Computed values

## dipolar dissociation (DD) channel e⁻ + TaF5(PH3) → F⁻ + [TaF4(PH3)]⁺ + e⁻ (gas phase)
CCSD(T)//ωB97X-D3(BJ) results
remark: not checked against measurements
thermochemical threshold energy at 0 K: 9.48 eV

## reaction Ni(CH3C(CH2)CH3)Cl* → NiCl* + CH3C(CH2)CH3* on Al-terminated NiAl(100)
harmonic transition-state theory on RPBE//rev-vdW-DF2 results
remark: the barrier may be too low, as DFT didn't follow the whole path
log10 of the backward rate constant in s⁻¹ (300 °C, per site at unit coverages): 4.0

## amorphous InGaZnO4 surface with 6.9 OH groups per nm², band of the Ga-O stretch of O bonded to Al, Ga and In (mixed with the symmetric In-O stretch of O bonded to Al, Ga and In; one mode per cell) at the reacting site after the step O-H* + O-AlMe2* → (O)2AlMe* + CH4 (earlier: AlMe3 monomer binds at O-H and loses Me as CH4), 1.2 nm² cell
r²SCAN+rVV10 results
remark: one small patch, and a learned potential made the glass; noisy force constants; the product may have lower forms
Cartesian force constant between the bond's two atoms (along the bond): 9.8 eV/Å²
share of the named motion in the band: 57 %

## •Si≡O3 defect near the SiO2/Si(001) interface, 3.1 Å into the amorphous SiO2 from interface 1, total charge 0, reaction: Si-Cl + H2O → Si-OH + HCl
DFT-r2SCAN results
remark: one path at one site in one model; the top is that of the reactants' approach, before the bond breaks; the products have a lower arrangement; not checked against measurements
reverse barrier: 0.91 eV

## BN (P63mc), wurtzite structure, in shear on (0001) along [1-100], other stresses relaxed
DFT-PBEsol results
remark: past the first instability in r2SCAN
true shear stress (at 28% shear strain): 70.5 GPa
true shear stress (at 29.8% shear strain): 71.3 GPa

## 3C-SiC (F-43m), Fe on Si's site, 3C polytype, charge 0, spin 2, about C3v symmetry, nucleus: Si with 4 C at 1.88 to 1.90 Å, 3.09 Å from the atom with the most spin, mean of 3 alike
DFT-HSE06 results
remark: may be spin-contaminated
net spin on the atom (in its Voronoi cell): 0.014 electrons
net s spin on the atom (in its PAW sphere): 0.004 electrons
net p spin on the atom (in its PAW sphere): 0.008 electrons
net d spin on the atom (in its PAW sphere): -0.002 electrons

## perovskite-type BaZrO3 in which hafnium replaces 2 of the zirconium atoms in 8 formula units, one quasi-random cell, stress-free, space group Cmcm, pseudocubic axes a ≤ b ≤ c, single domain at 0 K and fixed strain
DFT-PBEsol results
remark: not checked against measurements; its symmetry isn't settled
permittivity between fields of ±1 MV/cm (along a): 52.0
polarization induced by 1 MV/cm (along a): 4.51 μC/cm²
energy density stored at 1 MV/cm (along a): 2.25 J/cm³

## monoclinic ZrO2 (P21/c), Sb migration by the interstitial mechanism, path: the lowest for long-range travel within one plane, charge -1
DFT-r2SCAN results
remark: a rival form or path lies close; it may have changed its form; not checked against measurements
migration barrier at a hydrostatic volume change of -1.5%: 1.649 eV
migration barrier at -2% biaxial strain in the (001) plane: 2.297 eV
migration barrier at +2% biaxial strain in the (001) plane: 1.710 eV